Simulation summary

crystal & space group & measured & method & calculated electronic band gap [eV] \\
\hline
Rb2Hg3Se4 & Ibam & - & HSE06 & 2.11 \\
Na$_{3}$Sr$_{3}$GaP$_{4}$ & P6$_{3}$mc, #186 & - & an optimally tuned hybrid with spin-orbit coupling & 1.67 \\
Ag3PSe4 & Pmn21 & - & r2SCAN+rVV10 & 0.83 \\
VIn$_{15}$Sb$_{8}$P$_{8}$ & C2, #5 & - & HSE06 & 1.21 \\
zinc orthotitanate & C2/m, #12 & Zn2TiO4 (cubic inverse spinel, Fd-3m): optical gap = 3.44 eV (direct Tauc plot, phase assigned within multiphase powder, diffuse reflectance Tauc plot) & HSE06 & 4.02 \\
Sn$_{5}$Ta$_{3}$O$_{12}$F & P6$_{3}$/m, #176 & - & HSE06 & 3.52 \\
Ag$_{2}$HgSiTeS$_{3}$ & Cm, #8 & - & HSE06 & 1.10 \\
CuAlSnS$_{4}$ & Imma, #74 & - & an optimally tuned hybrid with spin-orbit coupling & 1.69 \\
CoIr$_{8}$ & I4/mmm, #139 & - & r²SCAN & 0.00 \\
K2MgTe2 & Ibam & - & HSE06 & 3.17 \\
actinium iodide & P6$_{3}$/mmc, #194 & - & HSE06 & 2.95 \\
Cu2PdGa & P4/mmm & - & r2SCAN+rVV10 & 0.00 \\